Formula  Symmetry  Method  Result
AlPt2Cu5  C2/m  vdW-DF3-opt2  average DOS within approximately ±0.2 eV of the Fermi level 0.320 states/eV per atom
L1₀-ordered AuAg  -  LDA  average DOS within approximately ±0.2 eV of the Fermi level 0.293 states/eV per atom; mean Fermi speed 12.02 10⁵ m/s